| Crystal | Space group | Method | Result |
|---|---|---|---|
| As$_3$Ca$_2$HfPt$_7$ | I$\bar{4}$m2 | r2SCAN | reflectance (λ = 450 nm) 48 %; reflectance (λ = 550 nm) 52 %; reflectance (λ = 633 nm) 52 %; reflectance (λ = 650 nm) 53 % |
| NiPPu | P6$_3$/mmc | HSE06 | calculated band gap E$_g$ 0.00 eV |